Calculated properties

The (Sc_Zr + Cl_O) complex in monoclinic ZrO2 (charge +2, at a 3-fold site of O, C1 symmetry) was studied in HSE06 at r²SCAN's lattice, where its chlorine–oxygen bond distance in the defect center equals 1.670 Å.